First-principles data

Task: estimate the r2SCAN meta-GGA result for the tetragonal YRu2Ge2 (100) surface (I4/mmm) (6.3 Å film).
Answer: E_vac − EF 4.36 eV

Task: estimate the DFT (PBEsol) result for trigonal PtNi3Cu2Al4 (P3m1).
Answer: D(E) averaged from about 0.2 eV below to about 0.2 eV above EF 0.516 states/eV per atom, Voigt–Reuss–Hill shear modulus 47.71 GPa, polycrystalline Young's modulus (Hill) 129.4 GPa, elastic stiffness c11 219.4 GPa, elastic stiffness c12 128.6 GPa and elastic stiffness c13 89.88 GPa

Q: What does r2SCAN+SOC give for the rhombohedral WTi2VC4 (11-20) surface (R3m) (6.0 Å film) (remark: doubtful: it includes the strain energy of another functional's geometry)?
A: The surface energy σ is 3.23 J m-2.

Q: What does r2SCAN meta-GGA give for a P-on-Mg substitution in calcium titanate-type MgAl2O4 (1 in 10)?
A: The total spin moment per cell is 1 μB and the maximum local spin moment is 0.272 μB.

Task: estimate the r2SCAN meta-GGA result for the (11-20) surface of GePbC (P-3m1) (3.9 Å film).
Answer: surface energy σ 0.78 J m-2

Task: estimate the r2SCAN meta-GGA result for a Ge-on-P substitution in monoclinic Cd2Si2PAs3 (C2) (1 in 4).
Answer: cell parameter a 12.35 Å, cell parameter along the b axis 5.920 Å, unit cell dimension c 5.843 Å, mean distance between the dopant and its 4 nearest neighbours 2.504 Å and relative change in volume per atom 1.012 %

Q: What does DFT (PBEsol) give for a neutral Zr vacancy (16-fold site) in ZrIrAs (Imm2) (24-atom cell, from the pure elements)?
A: The E_f is 4.06 eV.

Task: estimate the HSE06 hybrid DFT result for a Te-on-Cu substitution in wurtzite-stannite Cu2CdSiSe4 (1 in 8).
Answer: cell parameter a 8.170 Å, cell parameter along the b axis 6.904 Å, unit cell dimension c 6.687 Å and relative change in volume per atom 3.507 %

Task: estimate the r2SCAN meta-GGA result for Au substituting for W in WAlO4 (Cmmm) (1 in 4).
Answer: cell parameter a 6.353 Å, cell parameter along the b axis 6.712 Å, unit cell dimension c 2.937 Å, mean distance between the dopant and its 6 nearest neighbours 2.237 Å and relative change in volume per atom 5.015 %

When undoped ZnSnO3 (R3c) is measured, the band gap is 3.4 eV.
Task: estimate the HSE06 hybrid DFT result for a Sc-on-Sn substitution in LiNbO3-type ZnSnO3 (R3c) (1 in 8) (remark: doubtful: the k-mesh, or the interpolation on it, may be too coarse).
Answer: computed largest energy gap near the Fermi level 3.312 eV

Task: estimate the HSE06 hybrid DFT result for the rhombohedral NaF3 (11-20) surface (R-3m) (5.6 Å film).
Answer: VBM depth below vacuum 9.20 eV

Task: estimate the DFT (PBEsol) result for cubic Sr2SiGeS6 (Fm-3m).
Answer: heat of formation -0.93 eV per atom

Q: What does r2SCAN+rVV10 give for the (11-20) surface of BeZn3Se4 (R3m) (9.7 Å film)?
A: The VBM depth below vacuum is 6.01 eV.

Task: estimate the MACE-MPA-0 (machine-learned potential) result for cubic V2MoCr (Fm-3m).
Answer: K0 246 GPa

Q: What does HSE06 hybrid DFT give for Cu substituting for Pt (14-fold site) in Fe3Co3Pt2Ni2 (Pm) (1 in 6) (remark: doubtful: the cells may be in different spin or electronic states, so their differences needn't come from the stated change)?
A: The D(E) averaged from about 0.4 eV below to about 0.4 eV above EF is 0.302 states/eV per atom, the spin polarization near the Fermi level is -34.28 %, the total spin moment per cell is 52.87 μB and the maximum local spin moment is 3.327 μB.

Task: estimate the PBEsol+DMFT result for monoclinic Hf2ZrV2Se10 (C2/m).
Answer: largest persistent d-electron local moment in the paramagnet 1.167 μB and largest unscreened (instantaneous) d-shell local moment 2.038 μB

Q: What does MS-PBEl give for InGaAl4P2Sb4 (Cm)?
A: The heat of formation is -0.26 eV per atom.

Task: estimate the DFT-LDA result for the cubic Co3Ni (111) surface (Pm-3m) (10.0 Å film).
Answer: E_vac − EF 5.14 eV

Q: What does HSE06 hybrid DFT give for tetragonal MgAgSn (I4/mmm) (remark: doubtful)?
A: The D(E) averaged from about 0.2 eV below to about 0.2 eV above EF is 0.284 states/eV per atom.

Q: What does r2SCAN meta-GGA give for a neutral Al interstitial in orthorhombic ordered YGa0.75Al0.25 (Pmm2) (32-atom cell, from the pure elements) (remark: doubtful: a label or description may not fit the structure that was computed)?
A: The E_f is 0.80 eV.

Task: estimate the OFR2 result for a neutral C vacancy defect (site 1 of 2) in monoclinic Zr6C3N2 (C2/m) (33-atom cell, from the pure elements) (remark: doubtful: it includes the strain energy of another functional's geometry).
Answer: E_f 2.89 eV

Q: What does r2SCAN meta-GGA give for WN (I41md)?
A: The computed Eg is 0.00 eV.

Q: What does r2SCAN meta-GGA give for a neutral Te interstitial in Zr4InTe8 (R-3m) (26-atom cell, from the pure elements)?
A: The E_f is 1.15 eV.

Q: What does MACE-MPA-0 (machine-learned potential) give for the (100) surface of BaCaCdAs2 (Cmc21) (6.6 Å film)?
A: The surface energy σ is 0.79 J m-2.

Q: What does HSE06 hybrid DFT give for the orthorhombic La3Pt2NiZnSn2 (010) surface (Amm2) (12.9 Å film) (remark: doubtful: it includes the strain energy of another functional's geometry)?
A: The surface energy σ is 1.04 J m-2.

Q: What does SevenNet-l3i5 (machine-learned potential) give for monoclinic HfTiZr2Se2O10 (Cm) (remark: doubtful: it includes the strain energy of another functional's geometry)?
A: The enthalpy of mixing ΔH_mix from the Pm end members HfZrSeO5 and TiZrSeO5 is 6.407 meV per atom.

Q: What does rVV10 give for a 2D sheet of monoclinic Hf3ZrSeTe7 (Cm) (2 layers)?
A: The computed Eg is 0.00 eV.

Q: What does DFT (PBEsol) give for the tetragonal HfFeGe (001) surface (P4/nmm) (12.4 Å film)?
A: The E_vac − EF is 3.53 eV.

Task: estimate the DFT (PBEsol) result for a neutral Ag-on-Zr antisite defect in tetragonal ZrPd5Ag2 (I4/mmm) (32-atom cell, from the pure elements).
Answer: E_f 3.24 eV

Task: estimate the v2-sregTM result for WC-type TaN.
Answer: D(E) averaged from about 0.4 eV below to about 0.4 eV above EF 0.043 states/eV per atom

Task: estimate the DFT (PBEsol) result for a C-on-N substitution (site 1 of 2) in monoclinic ScZr5N6 (C2/m) (1 in 18).
Answer: energy of substitution 1.84 eV

Q: What does DFT (PBEsol) give for the tetragonal PtAg3Zn4 (110) surface (P4/mmm) (6.1 Å film)?
A: The E_vac − EF is 4.57 eV.